Compound & Space group & Case & Functional & Computed band gap E_g [eV] \\
\hline
TiW2N3 (titanium tungsten nitride) & P63mc & constrained to the TiNb2N3 lattice & DFT-HSE06 & 0.00 \\
AlSI & C2/m & - & rev-vdW-DF2 & 1.67 \\
CsNaCaH4 & I4mm & - & mTASK & 6.69 \\
Pb4SnSSe4 & R3m & - & DFT-HSE06 & 0.54 \\